Calculated properties

Task: estimate the DFT-PBEsol result for Ag3NbS4 (P-43m) (remark: without LO-TO splitting).
Answer: maximum zone-center phonon frequency (no LO-TO splitting) 387 1/cm